DFT results

o-HfO2 (Pca21), O-site vacancy complexed with H in an interstitial position, most stable geometry for each charge state by HSE06 (remark: not checked against measurements) → lowest principal value of the defect elastic dipole, q = -1, Fermi energy at the valence-band maximum (expansion positive) -1.0 eV, intermediate principal value of the force dipole tensor (elastic dipole, positive for dilation of the crystal) in the -1 charge state, E_F at the valence band top 1.8 eV, maximum principal elastic dipole, charge -1, E_F − E_VBM = 0 (positive for expansion) 3.8 eV
gas-phase dissociative ionization e⁻ + BiMe3 → BiMe2⁺ + CH3 + 2 e⁻ by ωB97M-V//ωB97X-D3(BJ) (remark: not checked against measurements) → minimum energy thermochemically required for the reaction at 0 K 9.31 eV